Computed values

Al₃Ru₂NiU₃ [P6̄2m, no. 189] by DFT-r2SCAN => density of states at the Fermi energy including spin-orbit interaction 0.49 per eV per atom
AuMn₄Zr₅ [P4/mmm, no. 123] by DFT-r2SCAN => density of states at the Fermi energy including spin-orbit interaction 0.73 per eV per atom
SnIn₁₅Mg₄ [P4/mmm, no. 123] by DFT-r2SCAN => density of states at the Fermi energy including spin-orbit interaction 0.36 per eV per atom
Ga₂MnHf [Pnma, no. 62] by DFT-r2SCAN => density of states at the Fermi energy including spin-orbit interaction 0.50 per eV per atom
Fe₆Ti₅Hf [Cmmm, no. 65] by DFT-r2SCAN => density of states at the Fermi energy including spin-orbit interaction 0.17 per eV per atom, E_coh with spin-orbit coupling 4.93 eV per atom
LaPtSn [P-62m] by DFT-r2SCAN => density of states at the Fermi energy including spin-orbit interaction 0.27 per eV per atom
Pt [I4/mmm, no. 139] by DFT-r2SCAN => density of states at the Fermi energy including spin-orbit interaction 1.01 per eV per atom, E_coh with spin-orbit coupling 5.05 eV per atom; vs measured: Pt (fcc, Fm-3m): cohesive energy = 564 kJ/mol (0 K)
Mo₂W₄VTa [P4̄m2, no. 115] by DFT-r2SCAN => density of states at the Fermi energy including spin-orbit interaction 0.42 per eV per atom